| Compound | Space group | Case | Theory | Remark | Result |
|---|---|---|---|---|---|
| RhIrGe<sub>4</sub> | I4<sub>1</sub>/amd, No. 141 | - | r²SCAN+SOC | - | formation enthalpy -0.2 eV per atom |
| IrMnCaGe<sub>2</sub> | I-4m2, No. 119 | (100) slab, film 6.0 angstroms in thickness | r2SCAN meta-GGA | - | average nearest-neighbor distance 2.560 Å; height difference between the highest and lowest nuclei in the film 4.761 Å; closest atom–atom distance 2.401 Å |
| Ir<sub>2</sub>LaMgGe<sub>2</sub> | P-3m1, No. 164 | - | PET-MAD-S 1.6 (machine-learned potential) | - | compression modulus 108 GPa |
| ordered Sn<sub>0.8</sub>Ge<sub>0.2</sub>Se | I4, No. 79 | lead substituting for germanium, sublattice concentration 1/4 | DFT (PBEsol) | - | substitution energy E<sub>sub</sub> -0.6 eV |
| Al<sub>5</sub>Mn<sub>2</sub>Y | I4/mmm, No. 139 | neutral yttrium-on-aluminum antisite (12-fold site), vs. pure elements, 32 atoms/cell | MACE-MPA-0 (machine-learned potential) | - | formation enthalpy 1.1 eV |
| ordered Ta<sub>0.2</sub>Nb<sub>0.8</sub>Ru | P4/m, No. 83 | (110) slab, film 10.1 angstroms in thickness | DFT (PBEsol) | - | average DOS within approximately ±0.2 eV of the Fermi level 0.831 states/eV per atom |
| ordered Cd<sub>0.6</sub>Hg<sub>0.4</sub>Se<sub>0.2</sub>Te<sub>0.8</sub> | R3m, No. 160 | (11-20) slab, film 6.8 angstroms in thickness | HSE06 hybrid DFT | - | IP 5.6 eV |
| Pb<sub>7</sub>STe<sub>6</sub> | P-1, No. 2 | sodium substituting for lead (site 4 of 4), sublattice concentration 1/14 | HSE06 hybrid DFT | - | calculated maximum bandgap in the neighbourhood of the Fermi energy 1.070 eV; calculated occupied-unoccupied gap 0.000 eV |
| CuZr<sub>5</sub>Sb<sub>3</sub> | P6<sub>3</sub>/mcm, No. 193 | hafnium substituting for zirconium (8-fold site), sublattice concentration 1/20 | OFR2 | - | average DOS within approximately ±0.4 eV of the Fermi level 0.590 states/eV per atom |
| Ir<sub>8</sub>Mo | I4/mmm, No. 139 | (100) slab, film 16.3 angstroms in thickness | r²SCAN+SOC | doubtful: it includes the strain energy of another functional's geometry | surface energy σ 3.2 J/m^2 |
| MnPbMg<sub>2</sub>O<sub>6</sub> | R3, No. 146 | neutral missing magnesium atom (site 2 of 2), supercell size: 40 atoms | PBEsol+U | - | total magnetic moment per cell 10 μ_B; highest spin moment of any atom 3.060 μ_B |
| In<sub>4</sub>Ag<sub>3</sub>Ba | P4/mmm, No. 123 | neutral missing silver atom (8-fold site), vs. pure elements, 32 atoms/cell | r2SCAN meta-GGA | - | formation enthalpy 0.4 eV |